Computed values

compound	symmetry	case	method	remark	result
Ca2MnI6	P-31m	at 1 GPa	HSE06	-	magnetization M 0.6 μB/atom
triclinic ordered Hf0.5Ti0.5ZrO	P1, #1	at p = 4.5 GPa	r2SCAN	-	mean atomic volume 15 Å³ per atom
HgZn5S5Se	P3m1	-1.6% uniaxial strain along [0001]	HSE06	-	mean atomic volume 21 Å³ per atom
rhombohedral Hg7S2Te5	R3m, #160	at p = 1.5 GPa	PBEsol	-	calculated electronic band gap 0.0 eV
FeSeO	P21/c	-2.4% biaxial strain in the (100) plane	PBEsol	-	E_strained − E_unstrained 18.35 meV atom⁻¹; average in-plane stress (σ_xx + σ_yy)/2 (tensile > 0) -10.86 GPa
Cs5AuCl4	C2/m	-	PBEsol	-	hole effective mass (harmonic mean over directions) 4.785 m₀
trigonal W2MnTe4Se2	P3m1, #156	-	r²SCAN+rVV10	not the ground state	a-axis lattice constant 3.532 Å; cell length c 20.78 Å; crystallographic density D_x 8.072 g cm⁻³; average nearest-neighbor distance 2.655 Å
monoclinic tin molybdenum selenide SnMoSe4	C2/m, #12	-	LDA	doubtful: it includes the strain energy of another functional's geometry	ΔE_f -0.3 eV/atom
monoclinic ReMo3SSe7	Pm, #6	-	vdW-DF2	-	ΔE_f -0.5 eV/atom
cubic Rh7In intermetallic	Fm-3m, #225	-	HSE06	doubtful: the k-mesh, or the interpolation on it, may be too coarse	density of states within about 0.2 eV of the Fermi energy 0.801 states/eV per atom
Ba2PbZr3O9	C2	+3.6% biaxial strain in the (100) plane, other dimensions held	r2SCAN	doubtful	hole effective mass (harmonic mean over directions) 1.287 m₀
cubic Ag15P4S16Cl3	I-43d, #220	(110) in-plane biaxial strain of -3%	PBEsol	doubtful: the cells may differ in a second way, such as a distortion that only some of them made, so their differences needn't come from the stated change	E_strained − E_unstrained 1.407 meV atom⁻¹; average in-plane stress (σ_xx + σ_yy)/2 (tensile > 0) -1.125 GPa
monoclinic Ba2BiSb3S8	Cm, #8	-	PBEsol+D3	-	hole effective mass (harmonic mean over directions) 1.063 m₀
orthorhombic Ti2Pt3 intermetallic	Cmcm, #63	-	PET-OMat-S (machine-learned potential)	-	mean atomic volume 16 Å³ per atom
triclinic Mg2MnTeO6	P1, #1	magnetic moments in a 120° spiral	HSE06	-	highest spin magnetic moment among all atomic sites 4.551 Bohr magnetons; ΔE vs. the calculation with initially parallel spins -6.400 meV per Mn atom
rhombohedral rhenium niobium sulfide ReNbS4	R3m, #160	-	r²SCAN+D3(BJ)	doubtful: it includes the strain energy of another functional's geometry	ΔE_f -0.9 eV/atom
tetragonal SrCuSeF	P4/nmm, #129	(001) in-plane biaxial strain of +1.5%	LDA	-	E_strained − E_unstrained 2.523 meV atom⁻¹; average in-plane stress (σ_xx + σ_yy)/2 (tensile > 0) 1.611 GPa
monoclinic AuSi4Sb2	C2/m, #12	(001) in-plane biaxial strain of +2%	r2SCAN	-	mean atomic volume 22 Å³ per atom
monoclinic InB5N3P3	Cm, #8	-	r2SCAN	-	crystallographic density D_x 3.716 g cm⁻³; average nearest-neighbor distance 1.706 Å; a-axis lattice constant 12.38 Å; lattice parameter b 2.611 Å; cell length c 8.398 Å; β angle of the conventional unit cell 90.15 deg
rhombohedral KBa2O6I	R-3, #148	-	HSE06	-	mean atomic volume 16 Å³ per atom
tetragonal ordered Sr0.5Ba0.5HfO3	P4/mmm, #123	-	PBEsol	-	mean atomic volume 14 Å³ per atom
Mo2Al3	I4/mmm	-1.2% biaxial strain in the (001) plane	PET-MAD-S 1.6 (machine-learned potential)	-	E_strained − E_unstrained 3.713 meV atom⁻¹; average in-plane stress (σ_xx + σ_yy)/2 (tensile > 0) -3.225 GPa
trigonal Cd3SeTe2	P-3m1, #164	-	r2SCAN	-	density of states within about 0.2 eV of the Fermi energy 0.299 states/eV per atom; G_VRH 25.63 GPa; Hill Young's modulus E_H 67.04 GPa; ν_H 0.308; polycrystalline longitudinal sound velocity 3.628 km/s; v_t (polycrystal) 1.911 km/s
tetragonal Al4N3Sb	P-4m2, #115	-	r2SCAN	-	crystallographic density D_x 3.954 g cm⁻³; average nearest-neighbor distance 2.041 Å; a-axis lattice constant 3.106 Å; cell length c 11.83 Å; N-site bond length averaged over the 4 nearest neighbours 1.894 Å
tetragonal lead magnesium sulfide Pb3Mg2S5	I4/mmm, #139	-	PBEsol	-	ΔE_f -0.8 eV/atom
monoclinic PrVOSe2	C2/m, #12	-	optPBE-vdW	-	magnetization M 0.8 μB/atom
tetragonal CeIrSn3 intermetallic	I4mm, #107	in the CeIrGe3 lattice	MS1	-	calculated electronic band gap 0.0 eV
monoclinic Zr2Fe2Cu intermetallic	C2/c, #15	-	HSE06	-	ΔE_f 0.5 eV/atom
Mo2CoPtAl8	R3	-3% biaxial strain in the (10-10) plane	r2SCAN	doubtful	E_strained − E_unstrained 25.94 meV atom⁻¹
B2 CoFe	-	-	LDA	without LO-TO splitting	top zone-centre optical mode 250 cm⁻¹
monoclinic ruthenium platinum nickel silicide RuPt4Ni3Si4	Pm, #6	-	PBEsol	-	mean atomic volume 13 Å³ per atom
trigonal ordered WZrS2.5Se1.5	P3m1, #156	-	r²SCAN+rVV10	-	ΔE_f -1.1 eV/atom